| compound | symmetry | case | functional | result |
|---|---|---|---|---|
| Mn2Fe5GaN8 | I-4m2 | double counting: following, bands: r2scan, kelvin: 600 | r2SCAN+DMFT at 600 K, paramagnetic | DMFT-calculated electronic gap of the paramagnet 0.0 eV |
| MnV11N6H2 | Cm | double counting: following, bands: r2scan, kelvin: 600 | r2SCAN+DMFT at 600 K, paramagnetic | DMFT-calculated electronic gap of the paramagnet 0.0 eV |
| Hf6Nb2Mn11 | P-6m2 | - | r2SCAN+DMFT at 600 K with a fixed double counting, paramagnetic | DMFT-calculated electronic gap of the paramagnet 0.0 eV; largest DMFT instantaneous on-site magnetic moment (z component) 2.31 μ_B; max. long-lived local moment mz (DMFT, PM phase) 1.00 μ_B |
| Ca3Fe3As5P | P-1 | double counting: fixed, bands: pbesol, kelvin: 600 | PBEsol+DMFT at 600 K with a fixed double counting, paramagnetic | DMFT-calculated electronic gap of the paramagnet 0.0 eV; ratio of the DMFT effective mass to the band mass 2.08; DMFT-calculated electronic heat capacity coefficient per f.u. 34.0 mJ/(mol K²); max. long-lived local moment mz (DMFT, PM phase) 1.02 μ_B; largest DMFT instantaneous on-site magnetic moment (z component) 2.07 μ_B |
| Li6MnN4 | P-43m | j: 0.1, double counting: fixed, bands: r2scan, kelvin: 600 | r2SCAN+DMFT at 600 K with J = 0.1 eV and a fixed double counting, paramagnetic | DMFT-calculated electronic gap of the paramagnet 0.0 eV; ratio of the DMFT effective mass to the band mass 1.45; DMFT-calculated electronic heat capacity coefficient per f.u. 28.1 mJ/(mol K²); max. long-lived local moment mz (DMFT, PM phase) 0.45 μ_B; largest DMFT instantaneous on-site magnetic moment (z component) 1.67 μ_B |
| Ca2CoRh4B4 | Fmmm | double counting: fixed, bands: r2scan, kelvin: 600 | r2SCAN+DMFT at 600 K with a fixed double counting, paramagnetic | DMFT-calculated electronic gap of the paramagnet 0.0 eV; ratio of the DMFT effective mass to the band mass 1.11; DMFT-calculated electronic heat capacity coefficient per f.u. 9.3 mJ/(mol K²); max. long-lived local moment mz (DMFT, PM phase) 0.10 μ_B; largest DMFT instantaneous on-site magnetic moment (z component) 1.37 μ_B |
| Ti5Co2AgC5 | Pmma | double counting: fixed, bands: pbesol, kelvin: 600 | PBEsol+DMFT at 600 K with a fixed double counting, paramagnetic | DMFT-calculated electronic gap of the paramagnet 0.0 eV; ratio of the DMFT effective mass to the band mass 2.01; DMFT-calculated electronic heat capacity coefficient per f.u. 50.3 mJ/(mol K²); max. long-lived local moment mz (DMFT, PM phase) 0.77 μ_B; largest DMFT instantaneous on-site magnetic moment (z component) 1.57 μ_B |
| Ti4Cr2AlSn | Pmmm | - | PBEsol+DMFT at 600 K with a fixed double counting, paramagnetic | DMFT-calculated electronic gap of the paramagnet 0.0 eV; instantaneous local moment from dynamical mean-field theory 3.42 μ_B; DMFT local moment m_loc on long timescales 3.00 μ_B |
| MoRu3 | P63/mmc | - | PBEsol+DMFT at 600 K with a fixed double counting, paramagnetic | DMFT-calculated electronic gap of the paramagnet 0.0 eV; ratio of the DMFT effective mass to the band mass 1.14; DMFT-calculated electronic heat capacity coefficient per f.u. 11.2 mJ/(mol K²); largest DMFT instantaneous on-site magnetic moment (z component) 1.77 μ_B; max. long-lived local moment mz (DMFT, PM phase) 0.09 μ_B |
| FeNbTe | F-43m | double counting: fixed, bands: r2scan, kelvin: 600 | r2SCAN+DMFT at 600 K with a fixed double counting, paramagnetic | DMFT-calculated electronic gap of the paramagnet 0.0 eV; ratio of the DMFT effective mass to the band mass 1.21; DMFT-calculated electronic heat capacity coefficient per f.u. 11.2 mJ/(mol K²); max. long-lived local moment mz (DMFT, PM phase) 0.20 μ_B; largest DMFT instantaneous on-site magnetic moment (z component) 1.68 μ_B |
| Co2Pd3Ge3 | P63/mcm | double counting: fixed, bands: r2scan, kelvin: 600 | r2SCAN+DMFT at 600 K with a fixed double counting, paramagnetic | DMFT-calculated electronic gap of the paramagnet 0.0 eV; ratio of the DMFT effective mass to the band mass 1.39; DMFT-calculated electronic heat capacity coefficient per f.u. 12.3 mJ/(mol K²); max. long-lived local moment mz (DMFT, PM phase) 0.24 μ_B; largest DMFT instantaneous on-site magnetic moment (z component) 1.40 μ_B |
| VCrRu2 | Fm-3m | j: 0.6, double counting: fixed, bands: r2scan, kelvin: 600 | r2SCAN+DMFT at 600 K with J = 0.6 eV and a fixed double counting, paramagnetic | DMFT-calculated electronic gap of the paramagnet 0.0 eV; max. long-lived local moment mz (DMFT, PM phase) 1.62 μ_B; largest DMFT instantaneous on-site magnetic moment (z component) 2.48 μ_B |